Simulation summary

Formula  Method  Remark  Harmonic Gibbs free energy of adsorption at 10 Pa and 200 °C [eV]  Harmonic Gibbs free energy of adsorption at 10 Pa and 300 °C [eV]  Harmonic Gibbs free energy of adsorption at 10 Pa and 400 °C [eV]
MoO2Cl_ads on molybdenum (110)  rev-vdW-DF2  this method missed its lab check on binding energies; some starts fell apart, so it may be short-lived  -4.03  -3.73  -3.44